DFT results

| Crystal | System | Method | Vertical displacement of TiF at 10.25 fs [Å] | Vertical displacement of TiF at 22 fs [Å] | Vertical displacement of TiF at 35.47 fs [Å] | Vertical displacement of TiF at 51.57 fs [Å] | Vertical displacement of TiF at 74.03 fs [Å] | Vertical displacement of TiF at 104.9 fs [Å] |
|---|---|---|---|---|---|---|---|---|
| TiN (100) (bare starting surface, added fluorine coverage 1.4 nm⁻²) | recoil ejection of TiF from the surface, kick along the outward normal to the group TiF as a whole, which has 5 Ti-N bonds to the surface and whose Ti lies 1.83 Å below the highest atom, 0.71 nm² cell at 0 K, one trajectory after a recoil of 8.762 eV | r2SCAN molecular dynamics | 0.51 | 1.04 | 1.54 | 2.01 | 2.50 | 3.01 |